Simulation summary

| Formula | Space group | System | Functional | Average DOS within approximately ±0.4 eV of the Fermi level [states/eV per atom] |
|---|---|---|---|---|
| MoNbSe4 | R3m, no. 160 | neutral Nb-on-Mo antisite defect (NbMo), 24-atom cell | v2-sregTM | 0.559 |